DFT results

PBEsol run on SrAl₂Si₂ (space group P-3m1) finished: lowest optical phonon at the zone centre (negative if imaginary) = 107.2 cm⁻¹
rigid-ion Morse (force field) run on MgZn₃O₄ (space group Pmm2), -1% biaxial strain parallel to (001) finished: lowest optical phonon at the zone centre (negative if imaginary) = 91.11 cm⁻¹